First-principles data

formula	space group	system	functional	remark	result
Cu$_2$ZnSiSSe$_3$	Cm	-	r²SCAN	-	hole mass (harmonic mean over directions) 0.394 m_e
ordered In$_{0.5}$Al$_{0.5}$P$_{0.25}$As$_{0.75}$	Cmm2	-	GGA-PBEsol	-	hole mass (harmonic mean over directions) 0.148 m_e; shear modulus (Hill average) 33.68 GPa; Young's modulus (Hill average) 86.52 GPa; Poisson's ratio (Hill average) 0.284; Vickers hardness (empirical estimate) 5.086 GPa; longitudinal speed of sound in a polycrystal 4.965 km/s
lead pyrotantalate	C2/m	-	r²SCAN	-	hole mass (harmonic mean over directions) 0.750 m_e
YLuSb$_2$O$_8$	C2	-	r²SCAN	-	hole mass (harmonic mean over directions) 3.389 m_e; shear modulus (Hill average) 83.94 GPa; Young's modulus (Hill average) 214.7 GPa; Poisson's ratio (Hill average) 0.279; longitudinal speed of sound in a polycrystal 6.159 km/s; transverse speed of sound in a polycrystal 3.411 km/s
GaAl$_3$BAs$_5$	R3m	-	r²SCAN	-	hole mass (harmonic mean over directions) 0.180 m_e
Fr$_2$RbLuF$_6$	Fm$\bar{3}$m	-	HISS	doubtful	hole mass (harmonic mean over directions) 2.919 m_e
ordered Rb$_{0.5}$Li$_{0.5}$Br	P4/nmm	-	PBEsol+D3(BJ)	doubtful	hole mass (harmonic mean over directions) 0.833 m_e
LaY$_3$Hf$_2$Zr$_2$O$_{14}$	C2/m	-	GGA-PBEsol	doubtful	hole mass (harmonic mean over directions) 0.799 m_e
ordered GaTe$_{0.5}$Se$_{0.5}$	Pnma	-	r2SCAN+D3(BJ)	-	hole mass (harmonic mean over directions) 0.303 m_e
Pb$_2$SeO$_4$F$_2$	C2/c	-	r²SCAN	-	hole mass (harmonic mean over directions) 1.244 m_e
MgTl$_2$SiTe$_2$Se$_2$	C2	-	HSEsol	-	hole mass (harmonic mean over directions) 0.464 m_e
Sb$_6$SeTe$_8$	C2/m	2D slab, 2 layers thick	rev-vdW-DF2	-	hole mass (harmonic mean over directions) 0.265 m_e